DFT results

Formula; Symmetry; Case; experiment; Method; Remark; Result
S8Sn2TiW; C2/m; -; -; PET-OMAD-S (machine-learned potential); -; "G_Hill 24.15 GPa; Young's modulus (Voigt–Reuss–Hill average) 59.04 GPa; Poisson's ratio (Hill) 0.222; speed of sound (longitudinal, polycrystalline) 3.825 km s⁻¹; polycrystalline transverse sound velocity 2.285 km s⁻¹; Debye temperature derived from elastic moduli 269.9 K"
Br2H6SSe; R3m; -0.5% (0001) biaxial strain; -; LDA; -; computed minimum direct band gap 4.175 eV
CuIrNbRu; Pmmm; +2.4% (001) biaxial strain; -; PBEsol; -; computed band gap 0.00 eV
MnSi2Zr2; C2/m; -; -; PBEsol; -; enthalpy of formation -0.85 eV/atom
Na2NiO4Pb; P2/m; -; -; HSE06; -; computed band gap 2.23 eV
CdHgSeTe; P3m1; uniaxial strain ε = +2.4% along [1-100]; -; SOGGA; -; cell volume per atom 31.3 A^3/atom
Cs2F4Mn; I4/mmm; -; -; HSE06; not the ground state; enthalpy of formation -2.87 eV/atom
F4FeK2O2; C2/m; -; -; HSE06; doubtful: two programs disagree under PBEsol; cell volume per atom 14.5 A^3/atom
LaPd6Zr; P4/mmm; -; -; AM05; doubtful: it includes the strain energy of another functional's geometry; enthalpy of formation -0.81 eV/atom
As4Te3; R-3m; +1.6% biaxial (0001) strain at constant perpendicular cell length; -; HSE06; -; density of states N(E) averaged over approximately EF ± 0.2 eV 0.056 states/eV per atom
AuNi2Sn4; R-3m; under an applied pressure of 16 GPa; -; r2SCAN+rVV10; -; density of states N(E) averaged over approximately EF ± 0.2 eV 0.255 states/eV per atom
MoNb2O8; Cmm2; lattice parameters set to V2MoO8 values; -; PBEsol+U; -; computed band gap 1.20 eV
NbO6TaV; P42nm; -; -; SCAN+rVV10; not the ground state; largest local magnetic moment (spin contribution) 2.353 μB
As3BIn4Sb2; Cm; -1% (001) biaxial strain; -; PET-MAD-S 1.6 (machine-learned potential); -; cell volume per atom 26.8 A^3/atom
ClOSc; Pmmn; -; -; rev-vdW-DF2; doubtful; reciprocal of the direction-averaged inverse hole effective mass 0.902 m_e
wurtzite SeZn; -; uniaxial strain ε = +3% along [11-20]; unstrained SeZn (phase not stated): hole mass = 0.6 m_e (300 K, zincblende and wurtzite not distinguished); PBEsol; -; "reciprocal of the direction-averaged inverse hole effective mass 0.262 m_e; strain energy 4.611 meV per atom; uniaxial stress (tension positive) 2.179 GPa"
Ba4ClSbTe2; I4/mmm; -; -; LDA; doubtful: it includes the strain energy of another functional's geometry; enthalpy of formation -1.72 eV/atom
C4CoHgN4Se4; I-4; +0.8% (001) biaxial strain; -; PBEsol; doubtful: it relaxed to a cell whose proportions differ from the given one's by over 8%; effective mass of electrons 2.40 m_e
CdSe3TeZn3; Ima2; -; -; HSE06; -; enthalpy of formation -0.75 eV/atom
BaLa2O2; I4/mmm; +3% biaxial strain in the (110) plane; -; PBEsol; -; cell volume per atom 34.6 A^3/atom
orthorhombic perovskite BaO3Ti; -; -; BaO3Ti (tetragonal, P4mm): smallest direct gap = 3.05 eV (single crystal, 298 K, from k^2 extrapolation, optical absorption edge); GLLB-SC; -; computed minimum direct band gap 4.816 eV
Cr4Sn; I4/m; -; -; PBEsol; -; frequency of the lowest Γ-point optical mode (negative values denote imaginary frequencies) 191.2 cm^-1
GeHfRh; Pnma; -; -; PBEsol+DMFT; -; "maximum long-time d-shell magnetic moment in the paramagnetic phase 0.041 μB; max. d-shell μ_inst 1.216 μB; mass enhancement factor 1.047"
Al3Co4Ge; Pmmm; uniaxial strain ε = -2% along [001]; -; r2SCAN; -; "density of states N(E) averaged over approximately EF ± 0.2 eV 0.390 states/eV per atom; spin polarisation near the Fermi level 58.80 %; largest local magnetic moment (spin contribution) 0.568 μB"